Simulation summary

compound & space group & functional & n-region electron density-of-states mass m$_{de}$ [m_0] & calculated minimum direct gap minus fundamental gap [eV] \\
\hline
In$_{2}$SeS$_{2}$ & I4$_{1}$md, No. 109 & HSE06 with spin-orbit coupling & 0.29 & 0.00 \\
SrMg$_{3}$SnN$_{4}$ & Cm, No. 8 & HSE06 with spin-orbit coupling & 0.24 & 0.02 \\